Crystal	Symmetry	System	Theory	Remark	Result
HfTiH4	R-3m	-	PET-MAD-S 1.6 (machine-learned potential)	-	heat of formation -0.51 eV/atom
ZrPtS2Te2	Pm	sheet, 1 layer	rev-vdW-DF2	doubtful	electron work function 4.56 eV